Calculated properties

formula  symmetry  case  method  remark  result
GaAs  F-43m  ordered alloy with Be on 1 of 8 Ga sites, neutral Ga7BeAs8 cell of symmetry F-43m, in tension along [111], other stresses relaxed  HSE06 on r2SCAN geometries  not checked against measurements; a rough estimate, from a coarse k-mesh; earlier instabilities weren't tested  ideal tensile strength (estimated at r2SCAN's peak strain) 12.5 GPa
Si–O bond-breaking reaction of the SiO2 model cluster Si(OH)2F-OSiH3 with AcOH in water  -  3 additional explicit water molecules, 1 M etchant, associative mechanism  B3LYP-D4/C-PCM  this method missed its lab check  Gibbs energy rise at 25 °C (between the two points that set ωB97M-V's barrier) 79.6 kJ/mol